DFT results

Within DFT (r2SCAN), Zr4Mo3Re3Tc2 (R-3m) is found to have a density of 11.06 g/cm³, an energy above competing phases of 37 meV/atom, a cohesive energy of 6.47 eV/atom and a states at Fermi level of 0.88 per eV per atom.

Within r²SCAN+rVV10, NSn2Th (P4/nmm, tetragonal) is found to have a density of 8.35 g/cm³, an energy above competing phases of 204 meV/atom, a cohesive energy of 5.37 eV/atom and a states at Fermi level of 0.59 per eV per atom.

Within r²SCAN+rVV10, GaAlSb2 (I-42d) is found to have a density of 4.90 g/cm³ and a cohesive energy of 3.31 eV/atom.

matlockite-type BiIO was studied in r²SCAN+rVV10, where its density equals 7.94 g/cm³, its energy above competing phases equals -45 meV/atom and its cohesive energy equals 3.38 eV/atom. Experimentally, it has a density of 7.92 g/cm³.